formula & space group & case & method & remark & result \\
\hline
MoSi2-type Au2Al(1 0 0) slab & - & 11.7 Å thick & HSE06 & - & electronic DOS in a window of about ±0.2 eV centered on the Fermi energy 0.209 states/eV per atom \\
RhCo intermetallic & P-3m1 & (10-10) slab, 9.0 Å thick & HSE06 & doubtful: the cells may be in different spin or electronic states, so their differences needn't come from the stated change & electronic DOS in a window of about ±0.2 eV centered on the Fermi energy 0.430 states/eV per atom; spin polarisation of the electronic states near the Fermi level -41.58 %; maximum site-projected spin moment 2.206 μB \\
Sc2Ni2Si (scandium nickel silicide) & C2/c & (0 1 0) slab, 7.5 Å thick & AM05 & - & electronic DOS in a window of about ±0.2 eV centered on the Fermi energy 0.810 states/eV per atom \\
Fe4ZnGa & C2/m & (100) surface, 10.5 Å film & HSE06 & - & electronic DOS in a window of about ±0.2 eV centered on the Fermi energy 0.293 states/eV per atom; spin polarisation of the electronic states near the Fermi level 3.65 %; maximum site-projected spin moment 3.045 μB \\